Relaxed structures from a DFT study of W on C's site at the 90° Shockley partial in C (Fd-3m)

They can include metastable forms and reference structures, such as a clean host or a free molecule. Learned potentials proposed many of the starting structures, and made any amorphous part.

The defect in the dipole's cell (C575W, charge -2), relaxed in r2SCAN:
576
Lattice="12.3639 -12.4029 0.0097 13.8274 12.4029 -0.0127 0 0 10.0687" pbc="T T T"
C 12.944 -10.566 0.021
C 14.35 -10.036 0.021
C 9.947 -8.506 0.007
C 14.286 -8.492 0.014
C 11.383 -7.977 0.011
C 15.705 -7.961 0.009
C 6.923 -6.479 0.012
C 11.351 -6.432 0.008
C 15.686 -6.438 0.005
C 8.398 -5.931 0.003
C 12.802 -5.92 0.007
C 12.816 -4.378 0.005
C 5.401 -3.855 0.004
C 14.276 -3.874 0.001
C 18.566 -3.942 0.006
C 9.894 -3.843 0.004
C 22.781 -2.354 0.044
C 9.954 -2.288 0.006
C 19.993 -1.95 0.036
C 2.36 -1.815 0.023
C 11.468 -1.789 0.003
C 20.063 -0.473 0.01
C 24.056 -0.26 0.005
C 2.202 -0.246 0.042
C 11.618 -0.242 0.013
C 0.717 0.267 0.029
C 4.985 0.316 0.05
C 13.24 1.808 0
C 4.84 1.893 0.009
C 8.995 1.934 0.017
C 10.425 2.383 0.005
C 19.258 3.798 -0.004
C 10.481 3.91 0.005
C 14.806 3.859 -0.003
C 20.766 4.327 0.004
C 11.926 4.404 0.003
C 16.293 4.36 -0.004
C 11.948 5.938 0.007
C 16.313 5.918 -0.001
C 7.635 5.956 -0.003
C 13.394 6.449 0.004
C 17.787 6.435 0.001
C 9.073 6.455 0.012
C 9.061 7.972 0.026
C 13.375 7.992 0.008
C 17.766 8.004 -0.001
C 10.482 8.502 0.014
C 14.817 8.509 0.005
C 14.753 10.056 0.009
C 11.827 10.575 0.014
C 8.771 0.45 0.173
C 7.273 0.46 0.843
C 19.287 0.135 1.044
C 6.947 1.948 1.139
C 7.66 -3.82 1.233
C 7.671 -2.236 1.203
C 9.258 -1.741 1.248
C 17.975 -0.404 1.204
C 15.268 0.235 1.233
C 19.563 1.541 1.235
C 15.426 1.78 1.246
C 16.947 2.266 1.24
C 21.854 2.272 1.242
C 8.326 2.481 1.248
C 17.019 3.824 1.25
C 5.483 4.462 1.23
C 10.79 -10.578 1.279
C 12.202 -10.047 1.281
C 12.124 -8.498 1.274
C 16.43 -8.468 1.262
C 9.177 -8.011 1.271
C 13.554 -7.978 1.272
C 9.145 -6.445 1.265
C 13.528 -6.438 1.267
C 17.839 -6.436 1.253
C 6.181 -5.954 1.267
C 10.611 -5.918 1.268
C 14.968 -5.927 1.264
C 19.28 -5.948 1.263
C 6.169 -4.357 1.259
C 10.619 -4.362 1.266
C 14.982 -4.397 1.261
C 19.279 -4.448 1.271
C 12.099 -3.857 1.265
C 16.424 -3.905 1.258
C 20.697 -3.931 1.304
C 16.473 -2.381 1.252
C 20.681 -2.403 1.329
C 3.13 -2.323 1.28
C 12.163 -2.312 1.264
C 17.905 -1.92 1.252
C 22.058 -1.867 1.307
C 4.59 -1.764 1.286
C 13.648 -1.809 1.258
C 13.78 -0.263 1.251
C 4.441 -0.2 1.347
C 9.511 -0.188 1.31
C 2.9 0.292 1.311
C 10.965 0.285 1.28
C 24.742 0.259 1.273
C 11.094 1.836 1.266
C 2.724 1.856 1.274
C 12.555 2.333 1.261
C 4.108 2.405 1.262
C 21.54 3.79 1.259
C 12.628 3.877 1.26
C 8.345 3.967 1.257
C 18.525 4.317 1.259
C 9.781 4.437 1.261
C 14.095 4.382 1.258
C 14.119 5.929 1.26
C 18.532 5.908 1.259
C 9.794 5.951 1.267
C 15.582 6.441 1.259
C 11.229 6.458 1.265
C 11.211 7.99 1.269
C 15.562 7.995 1.261
C 12.638 8.509 1.266
C 17.019 8.524 1.26
C 12.577 10.054 1.268
C 13.997 10.575 1.266
C 13.857 12.144 1.267
W 21.219 0.322 1.414
C 7.369 -0.158 2.316
C 6.209 2.473 2.436
C 12.949 -10.565 2.543
C 14.353 -10.033 2.541
C 9.942 -8.512 2.538
C 14.287 -8.491 2.532
C 11.382 -7.982 2.534
C 15.707 -7.966 2.526
C 6.92 -6.487 2.522
C 11.35 -6.435 2.528
C 15.688 -6.44 2.523
C 8.395 -5.932 2.519
C 12.803 -5.921 2.526
C 17.122 -5.936 2.516
C 12.817 -4.379 2.523
C 17.131 -4.426 2.52
C 8.393 -4.345 2.51
C 18.569 -3.955 2.525
C 14.277 -3.874 2.52
C 5.432 -3.826 2.522
C 9.888 -3.837 2.524
C 18.58 -2.47 2.537
C 22.8 -2.372 2.536
C 9.937 -2.278 2.528
C 14.34 -2.334 2.516
C 5.39 -2.225 2.516
C 2.353 -1.817 2.535
C 11.462 -1.785 2.528
C 15.799 -1.843 2.511
C 7.018 -1.701 2.45
C 15.923 -0.296 2.499
C 2.197 -0.246 2.546
C 11.611 -0.241 2.542
C 17.383 0.16 2.471
C 0.724 0.266 2.536
C 13.103 0.262 2.525
C 17.614 1.715 2.539
C 13.243 1.808 2.518
C 4.815 1.943 2.528
C 8.963 1.883 2.515
C 19.17 2.139 2.546
C 14.731 2.311 2.511
C 10.41 2.36 2.521
C 19.258 3.76 2.52
C 10.473 3.899 2.519
C 14.809 3.859 2.513
C 6.205 3.97 2.472
C 20.766 4.307 2.513
C 11.923 4.397 2.519
C 16.297 4.359 2.511
C 7.632 4.462 2.507
C 11.946 5.934 2.52
C 16.317 5.921 2.514
C 7.636 5.963 2.517
C 13.393 6.446 2.519
C 17.795 6.439 2.514
C 9.076 6.456 2.527
C 9.068 7.968 2.54
C 13.375 7.989 2.521
C 17.777 8.019 2.514
C 10.491 8.493 2.534
C 14.815 8.507 2.52
C 14.752 10.054 2.522
C 11.846 10.562 2.532
C 10.062 -10.058 2.568
C 24.098 -0.276 2.556
C 8.819 0.32 2.551
C 22.493 1.804 2.596
C 19.96 -1.924 2.672
C 22.7 0.248 2.716
C 5.035 0.446 2.701
C 19.676 -0.491 3.114
C 6.522 0.454 3.377
C 18.155 -0.445 3.615
C 6.852 1.935 3.67
C 10.806 -10.581 3.816
C 12.211 -10.047 3.811
C 12.126 -8.499 3.796
C 16.43 -8.462 3.789
C 9.172 -8.006 3.791
C 13.556 -7.978 3.791
C 9.141 -6.444 3.783
C 13.529 -6.438 3.786
C 17.845 -6.435 3.773
C 6.179 -5.955 3.779
C 10.609 -5.92 3.784
C 14.97 -5.925 3.782
C 19.285 -5.942 3.785
C 6.168 -4.36 3.776
C 10.619 -4.365 3.782
C 14.985 -4.396 3.78
C 19.291 -4.439 3.794
C 12.1 -3.859 3.781
C 16.43 -3.902 3.777
C 20.728 -3.949 3.822
C 7.655 -3.82 3.768
C 16.479 -2.379 3.775
C 3.121 -2.333 3.785
C 12.166 -2.314 3.781
C 7.663 -2.233 3.75
C 17.913 -1.929 3.766
C 22.106 -1.887 3.817
C 4.559 -1.765 3.781
C 13.651 -1.809 3.775
C 9.218 -1.741 3.807
C 13.785 -0.262 3.776
C 4.293 -0.193 3.844
C 15.265 0.237 3.76
C 24.8 0.248 3.804
C 2.851 0.286 3.814
C 10.914 0.291 3.814
C 11.085 1.836 3.784
C 15.418 1.785 3.775
C 2.721 1.86 3.792
C 12.553 2.331 3.777
C 16.927 2.273 3.771
C 21.617 2.306 3.807
C 4.109 2.42 3.789
C 8.29 2.399 3.757
C 17.015 3.829 3.769
C 21.533 3.845 3.787
C 8.328 3.929 3.765
C 12.628 3.877 3.776
C 18.524 4.321 3.772
C 9.772 4.417 3.776
C 14.095 4.381 3.773
C 5.488 4.459 3.751
C 9.79 5.938 3.781
C 14.119 5.927 3.776
C 18.531 5.91 3.77
C 11.231 6.444 3.78
C 15.582 6.438 3.774
C 11.218 7.97 3.784
C 15.562 7.991 3.776
C 12.646 8.498 3.783
C 17.015 8.519 3.774
C 12.591 10.04 3.785
C 14.011 10.569 3.786
C 13.892 12.14 3.794
C 20.722 -2.448 3.861
C 22.014 -0.313 3.871
C 9.363 -0.193 3.855
C 20.142 1.702 3.858
C 20.534 0.157 4.079
C 6.43 -0.178 4.83
C 17.52 0.187 4.943
C 15.709 -7.957 5.044
C 6.919 -6.468 5.043
C 11.344 -6.437 5.045
C 15.692 -6.432 5.041
C 8.395 -5.929 5.037
C 12.801 -5.922 5.043
C 17.13 -5.926 5.033
C 8.398 -4.352 5.026
C 12.815 -4.378 5.04
C 17.144 -4.407 5.036
C 5.4 -3.854 5.036
C 14.279 -3.872 5.036
C 18.591 -3.922 5.048
C 9.893 -3.843 5.038
C 5.343 -2.296 5.029
C 9.953 -2.288 5.04
C 14.343 -2.329 5.032
C 11.467 -1.789 5.037
C 15.811 -1.835 5.023
C 6.795 -1.726 4.962
C 15.973 -0.291 4.989
C 11.617 -0.242 5.047
C 13.099 0.261 5.031
C 17.676 1.734 4.997
C 13.239 1.809 5.035
C 4.841 1.893 5.043
C 8.994 1.933 5.05
C 14.725 2.313 5.029
C 10.424 2.382 5.037
C 6.211 2.453 4.967
C 19.264 3.807 5.036
C 10.481 3.909 5.037
C 14.807 3.86 5.032
C 6.201 3.959 5
C 20.759 4.349 5.036
C 7.632 4.449 5.022
C 11.927 4.402 5.036
C 16.295 4.361 5.029
C 11.95 5.934 5.039
C 16.314 5.918 5.032
C 7.638 5.952 5.03
C 9.079 6.442 5.045
C 13.396 6.445 5.037
C 17.788 6.434 5.031
C 13.38 7.986 5.04
C 17.767 8.003 5.03
C 10.502 8.467 5.046
C 14.821 8.506 5.039
C 14.76 10.052 5.043
C 11.862 10.545 5.049
C 12.954 -10.564 5.066
C 14.356 -10.034 5.061
C 9.924 -8.521 5.053
C 14.29 -8.489 5.051
C 11.374 -7.989 5.051
C 18.629 -2.394 5.056
C 22.829 -2.419 5.06
C 2.365 -1.816 5.058
C 24.115 -0.285 5.06
C 2.212 -0.247 5.081
C 22.663 0.185 5.084
C 0.737 0.265 5.072
C 4.986 0.316 5.083
C 22.389 1.764 5.072
C 19.259 2.23 5.053
C 23.835 2.331 5.055
C 9.075 7.948 5.061
C 20.081 -1.933 5.158
C 8.771 0.45 5.206
C 20.428 -0.45 5.492
C 7.273 0.459 5.876
C 7.671 -2.234 6.237
C 21.916 -0.442 6.199
C 18.067 -0.322 6.233
C 6.948 1.946 6.173
C 10.774 -10.583 6.318
C 12.197 -10.048 6.316
C 12.121 -8.501 6.309
C 16.433 -8.468 6.296
C 9.156 -8.025 6.306
C 13.554 -7.978 6.306
C 9.131 -6.45 6.299
C 13.529 -6.437 6.301
C 17.842 -6.437 6.286
C 19.284 -5.954 6.297
C 6.178 -5.941 6.301
C 10.604 -5.924 6.302
C 14.971 -5.923 6.298
C 19.288 -4.456 6.306
C 6.168 -4.352 6.292
C 10.615 -4.365 6.299
C 14.987 -4.39 6.294
C 20.72 -3.97 6.346
C 12.097 -3.859 6.298
C 16.436 -3.893 6.291
C 7.659 -3.816 6.267
C 16.49 -2.357 6.283
C 3.132 -2.324 6.315
C 12.161 -2.312 6.297
C 17.938 -1.882 6.286
C 22.119 -1.945 6.324
C 4.592 -1.764 6.321
C 13.647 -1.808 6.289
C 9.257 -1.74 6.281
C 13.78 -0.262 6.281
C 9.509 -0.188 6.343
C 15.273 0.24 6.26
C 24.768 0.246 6.313
C 2.907 0.291 6.348
C 10.963 0.285 6.313
C 11.092 1.837 6.3
C 15.429 1.784 6.278
C 2.731 1.857 6.309
C 21.554 2.225 6.31
C 12.552 2.334 6.294
C 16.964 2.274 6.276
C 4.112 2.405 6.296
C 8.326 2.479 6.282
C 17.023 3.833 6.284
C 21.497 3.82 6.296
C 12.628 3.877 6.294
C 8.346 3.964 6.291
C 18.525 4.338 6.295
C 9.782 4.431 6.296
C 14.094 4.383 6.291
C 5.485 4.461 6.264
C 9.798 5.941 6.303
C 14.119 5.929 6.295
C 18.53 5.92 6.291
C 11.234 6.447 6.302
C 15.582 6.441 6.293
C 11.222 7.972 6.307
C 15.563 7.994 6.296
C 12.648 8.497 6.303
C 17.02 8.524 6.294
C 12.593 10.036 6.305
C 14.007 10.568 6.304
C 13.874 12.14 6.309
C 20.717 -2.479 6.384
C 4.444 -0.2 6.383
C 19.887 1.699 6.351
C 19.517 0.156 6.46
C 7.369 -0.158 7.351
C 17.122 -5.938 7.548
C 17.129 -4.429 7.549
C 8.393 -4.341 7.544
C 14.338 -2.332 7.545
C 15.797 -1.836 7.537
C 7.018 -1.7 7.485
C 15.917 -0.286 7.519
C 24.054 -0.285 7.543
C 17.375 0.182 7.483
C 22.517 0.202 7.493
C 13.239 1.81 7.548
C 22.357 1.769 7.54
C 8.963 1.882 7.55
C 14.725 2.313 7.54
C 23.824 2.326 7.549
C 6.21 2.472 7.471
C 14.807 3.862 7.546
C 6.205 3.968 7.506
C 16.295 4.365 7.544
C 7.632 4.458 7.542
C 16.316 5.925 7.548
C 17.793 6.447 7.55
C 17.776 8.022 7.55
C 12.953 -10.565 7.57
C 14.356 -10.033 7.57
C 9.919 -8.524 7.562
C 14.289 -8.491 7.564
C 11.372 -7.991 7.563
C 15.707 -7.966 7.558
C 6.918 -6.466 7.558
C 11.343 -6.439 7.56
C 15.688 -6.441 7.555
C 8.393 -5.924 7.554
C 12.8 -5.924 7.558
C 12.815 -4.379 7.555
C 18.566 -3.963 7.552
C 14.276 -3.873 7.551
C 5.432 -3.824 7.558
C 9.887 -3.836 7.558
C 18.577 -2.48 7.551
C 22.819 -2.397 7.587
C 9.937 -2.277 7.562
C 5.391 -2.224 7.552
C 19.961 -1.949 7.644
C 2.354 -1.818 7.571
C 11.46 -1.785 7.561
C 2.2 -0.247 7.583
C 11.609 -0.24 7.574
C 0.728 0.265 7.572
C 8.818 0.32 7.586
C 13.099 0.263 7.555
C 17.634 1.735 7.553
C 4.816 1.943 7.562
C 19.248 2.243 7.594
C 10.41 2.359 7.557
C 19.257 3.816 7.57
C 10.473 3.898 7.556
C 11.923 4.396 7.556
C 20.758 4.352 7.554
C 11.947 5.932 7.559
C 7.637 5.956 7.552
C 9.08 6.442 7.565
C 13.394 6.445 7.557
C 9.074 7.944 7.58
C 13.376 7.987 7.561
C 10.496 8.477 7.573
C 14.816 8.505 7.557
C 14.753 10.051 7.56
C 11.849 10.554 7.563
C 5.036 0.445 7.736
C 19.635 -0.454 7.843
C 6.522 0.454 8.412
C 18.094 -0.456 8.621
C 6.852 1.935 8.706
C 10.797 -10.577 8.812
C 12.207 -10.049 8.816
C 12.124 -8.5 8.821
C 16.428 -8.464 8.823
C 9.172 -8.002 8.819
C 13.554 -7.979 8.821
C 9.141 -6.442 8.814
C 13.528 -6.439 8.817
C 17.841 -6.438 8.805
C 6.179 -5.948 8.819
C 10.609 -5.919 8.817
C 14.967 -5.928 8.814
C 19.282 -5.947 8.817
C 6.168 -4.357 8.814
C 10.619 -4.364 8.814
C 14.98 -4.398 8.81
C 19.281 -4.448 8.822
C 20.716 -3.951 8.842
C 12.099 -3.859 8.814
C 16.422 -3.908 8.805
C 7.656 -3.818 8.803
C 16.466 -2.384 8.796
C 3.12 -2.332 8.821
C 12.165 -2.314 8.813
C 7.663 -2.232 8.786
C 17.896 -1.941 8.778
C 22.071 -1.862 8.833
C 4.559 -1.765 8.817
C 13.648 -1.809 8.806
C 9.219 -1.74 8.842
C 13.777 -0.261 8.803
C 21.936 -0.285 8.761
C 15.248 0.239 8.782
C 20.464 0.179 8.837
C 2.85 0.286 8.849
C 10.914 0.291 8.849
C 24.749 0.253 8.814
C 20.119 1.73 8.846
C 11.084 1.836 8.82
C 15.409 1.788 8.793
C 2.721 1.859 8.825
C 12.553 2.331 8.811
C 16.915 2.281 8.786
C 21.611 2.316 8.817
C 4.109 2.419 8.823
C 8.291 2.399 8.793
C 17.01 3.839 8.801
C 8.328 3.929 8.801
C 12.627 3.877 8.812
C 21.532 3.853 8.807
C 18.518 4.346 8.814
C 9.772 4.416 8.814
C 14.094 4.382 8.809
C 5.486 4.457 8.785
C 9.789 5.938 8.821
C 14.119 5.928 8.812
C 18.527 5.921 8.81
C 11.228 6.448 8.82
C 15.581 6.44 8.81
C 11.213 7.979 8.827
C 15.56 7.992 8.812
C 12.64 8.504 8.822
C 17.015 8.52 8.81
C 12.58 10.05 8.826
C 14.002 10.572 8.82
C 13.869 12.14 8.812
C 20.692 -2.449 8.861
C 4.292 -0.193 8.88
C 9.364 -0.192 8.89
C 6.43 -0.178 9.866
C 10.072 -10.043 10.048
C 6.795 -1.727 9.998
C 15.937 -0.296 10.013
C 17.436 0.167 9.965
C 22.631 0.296 9.956
C 17.626 1.734 9.999
C 22.511 1.824 10.016
C 19.193 2.225 10.045
C 6.21 2.453 10.002
C 6.2 3.96 10.035
C 17.122 -5.934 10.066
C 8.399 -4.353 10.061
C 17.129 -4.423 10.067
C 18.582 -2.439 10.065
C 5.343 -2.296 10.065
C 14.338 -2.333 10.065
C 15.799 -1.843 10.053
C 13.099 0.261 10.065
C 14.725 2.312 10.061
C 7.631 4.452 10.057
